sigma-AlTa₂ (space group P4₂/mnm, #136), ion: Ta, by: vacancy, directions: 1 | r²SCAN (on a learned potential's structures, which DFT didn't relax again where its forces were small, with any size correction from that potential's own relaxations) (remark: here with no correction for the supercell's size) | E_m(V_Ta) along the lowest-barrier path: 1.04 eV